Calculated properties

Within r2SCAN meta-GGA, AgCo₄Ta (space group F-43m) is found to have a unit-cell parameter a of 6.739 angstrom.
Within r2SCAN meta-GGA, W substituting for Ta in TaNbCAs (space group P63mc) (1 in 8) is found to have a unit-cell parameter a of 3.336 angstrom, a unit-cell edge length c of 11.82 angstrom, an average distance from the dopant site to its 3 nearest neighbors of 2.170 angstrom and a per-atom volume change ΔV/V0 of -0.357 %.
A Ru_{Rh} center in Rh₄YGe₂ (space group P4₂/mnm) (1 out of 16) was studied in r2SCAN meta-GGA, where its unit-cell parameter a equals 7.652 angstrom, its unit-cell edge length c equals 3.856 angstrom, its average distance from the dopant site to its 9 nearest neighbors equals 2.646 angstrom and its per-atom volume change ΔV/V0 equals 0.021 %.
An atomically thin sheet of HfSSe was studied in r2SCAN meta-GGA, where its unit-cell parameter a equals 3.711 angstrom, its length of lattice vector b equals 6.419 angstrom and its geometric thickness (center to center of the outermost atoms) equals 3.192 angstrom.